DFT results

With HSE06, we obtain for the (10-10) surface of Mg3RhAg2 (space group P-3m1) (3.9 Å film) (remark: doubtful: it includes the strain energy of another functional's geometry) an E<sub>surf</sub> of 1.01 J/m2.

With r2SCAN, we obtain for Ag3Zn6Ga2BO12 (space group I222) a directionally averaged hole effective mass (harmonic mean) of 2.163 m0 and a mixing enthalpy with respect to I-42m AgZn<sub>2</sub>BO<sub>4</sub> and I-42m AgZn<sub>2</sub>GaO<sub>4</sub> of 7.761 meV atom⁻¹.

With PBEsol, we obtain for the (100) surface of YSc2N3 (space group P4/nmm) (6.5 Å film) an IP of 3.21 eV.

With PBEsol, we obtain for Sc3ZnN (space group Cmcm) an enthalpy of formation of -0.97 eV per atom.